Computed values

LaZn5 (space group #191), -0.8% biaxial strain in the (0001) plane
functional: DFT-PBEsol
unit-cell parameter a: 5.310 Å
c lattice constant: 4.219 Å
density: 7.507 g/cc
mean nearest-neighbor separation: 2.684 Å
shortest Zn–neighbor distance in the first coordination shell: 2.608 Å
d_max from Zn to its first coordination shell: 2.655 Å
lab value: unstrained LaZn5 (CaCu5 type, P6/mmm): a = 5.427, c = 4.225 Å

SrHfSb6 (space group #8)
functional: DFT-PBE
electronic density of states near the Fermi level (within about 0.2 eV): 0.479 states/eV per atom